Simulation summary

According to r²SCAN, rhombohedral LiCa3SbO6 (space group R-3c) has a net magnetic moment of 0.00 μB/atom.
According to r²SCAN, trigonal Na2HfSb2 (space group P-3m1) has a net magnetic moment of 0.00 μB/atom.
According to r2SCAN+rVV10, orthorhombic K2Te3 (space group Immm) has a net magnetic moment of 0.00 μB/atom.
At the r²SCAN level, tetragonal Nb3B2 (space group P4/mbm) shows a net magnetic moment of 0.00 μB/atom.
At the r²SCAN level, rhombohedral Ra2PdZrO6 (space group R-3m) shows a net magnetic moment of 0.00 μB/atom.
According to r2SCAN+rVV10, cubic Ba2YPO6 (space group Fm-3m) has a net magnetic moment of 0.00 μB/atom.
At the r2SCAN+rVV10 level, orthorhombic LiBaLuSe3 (space group Cmcm) shows a net magnetic moment of 0.00 μB/atom.
According to r²SCAN, PtCuAl2 (space group Fm-3m) has a net magnetic moment of 0.00 μB/atom.
At the r²SCAN level, monoclinic Na2S2 (space group P21/c) shows a net magnetic moment of 0.00 μB/atom.
At the r²SCAN level, MoB (space group I41/amd) shows a net magnetic moment of 0.00 μB/atom.
At the r²SCAN level, rhombohedral BaSbO3Br (space group R-3) shows a net magnetic moment of 0.00 μB/atom.
At the r²SCAN level, triclinic Na3NbO4 (space group P1) shows a net magnetic moment of 0.00 μB/atom.
According to r²SCAN, TiPdSi (space group Pnma) has a net magnetic moment of 0.00 μB/atom.
According to r²SCAN, tetragonal KNi2Po2 (space group I4/mmm) (remark: the magnetic order is undecided) has a net magnetic moment of 0.00 μB/atom.
According to r²SCAN, rhombohedral Ca3Mg3W2O12 (space group R3) has a net magnetic moment of 0.00 μB/atom.
At the r²SCAN level, monoclinic ZrNbS6 (space group Pm) shows a net magnetic moment of 0.00 μB/atom.
At the GGA-PBEsol level, RaGaReN4 (space group I-4) shows a net magnetic moment of 0.00 μB/atom.
According to GGA-PBEsol, LuPaO4 (space group I41/amd) has a net magnetic moment of 0.00 μB/atom.
At the r²SCAN level, tetragonal SrCaPb4Sn2 (space group P4/mmm) shows a net magnetic moment of 0.00 μB/atom.
At the HSE06 level, rhombohedral AgScS2 (space group R-3m) shows a net magnetic moment of 0.00 μB/atom.
At the GGA-PBE level, tetragonal LaAuAl (space group I41md) shows a net magnetic moment of 0.00 μB/atom.
According to r2SCAN+rVV10, tetragonal InSbO4 (space group I41md) has a net magnetic moment of 0.00 μB/atom.
According to r²SCAN, orthorhombic SrCdS2 (space group Pnma) has a net magnetic moment of 0.00 μB/atom.
According to r²SCAN, triclinic AgP8I (space group P-1) has a net magnetic moment of 0.00 μB/atom.